Simulation summary

According to HSE06, oxygen-vacancy–nitrogen complex near the interface of an amorphous Hf0.5Zr0.5O2 film on amorphous SiO2 (at a depth of 1.2 Å in amorphous Hf0.5Zr0.5O2 from interface 1) (remark: one site in one model; the defect moves or rebonds away from this site) has an integrated spin density in charge state +4 of 1 Bohr magnetons, a distance from the N atom to its nearest bonded neighbor, O, in the +4 charge state of 1.124 angstrom, an IAO atomic charge of N for the defect in charge state +4 of 0.13 e and a maximum on-site spin moment from Hirshfeld partitioning, on N, charge state +4 of 0.48 Bohr magnetons.
At the r2SCAN molecular dynamics level, one impact of a neutral 25 eV Kr atom on Mo(110)-(2×1)-O, 0.5 ML O in threefold hollow sites (normal incidence at 0 K, aimed 0.1 Å off the highest Mo, the path missing an O 1.1 Å above the top by 1.77 Å and a second O 1.1 Å above the top by 1.78 Å) (remark: not checked against measurements; one trajectory, not a mean) shows a number of slab bonds broken and not re-formed between the remaining atoms after relaxation of 2 and a count of newly formed bonds among the remaining slab atoms after relaxation of 2.